| compound | method | remark | result |
|---|---|---|---|
| a-Al–Si–B–O–N (25 at.% Al, 10.8 at.% Si, 5.8 at.% B, 39.1 at.% O and 19.2 at.% N) | DFT-r2SCAN | a learned potential made the glass | low-frequency dielectric constant 7.87 |
| a-Si–Al–La–O–N (20.7 at.% Si, 12 at.% Al, 4.9 at.% La, 53.7 at.% O and 8.7 at.% N) | r2SCAN with HSE06's shift | a learned potential made the glass | refractive index n at λ = 633 nm 1.699 |
| amorphous Si94Al6 oxynitride with 64% N | r2SCAN+rVV10 | a learned potential made the glass | density 2.888 g/cm³; Young modulus 198 GPa; average coordination number of the cations 4.02; bond length (mean) 1.716 Å; energy of formation from the elements -1.66 eV/atom |
| a-SiCN:H (25 at.% Si, 31 at.% C, 15 at.% N and 29 at.% H, ρ = 2.686 g/cm³) | r2SCAN+rVV10 | a learned potential made the glass | Young modulus 234 GPa; average coordination number 3.73; bond length (mean) 1.761 Å; energy of formation from the elements -0.179 eV/atom; pressure (p) 9.2 GPa |
| a-Si2Se3 | r2SCAN+rVV10 | a learned potential made the glass | density 3.203 g/cm³; Young modulus 17.8 GPa; average coordination number 2.80; bond length (mean) 2.302 Å; energy of formation from the elements -0.334 eV/atom |
| a-Si–Na–Zr–O (21.2 at.% Si, 11.8 at.% Na, 6.3 at.% Zr and 60.8 at.% O) | r2SCAN with HSE06's shift | a learned potential made the glass | computed Tauc-plot optical bandgap 6.03 eV; refractive index n at λ = 633 nm 1.598 |
| a-Ga–Sn–O (25.1 at.% Ga, 12.4 at.% Sn and 62.5 at.% O) | r2SCAN with HSE06's shift | a learned potential made the glass | refractive index n at λ = 633 nm 1.971 |
| a-Al–Si–P–O (25.3 at.% Al, 10.1 at.% Si, 1.9 at.% P and 62.8 at.% O) | r2SCAN with HSE06's shift | a learned potential made the glass | computed Tauc-plot optical bandgap 6.03 eV; refractive index n at λ = 633 nm 1.586 |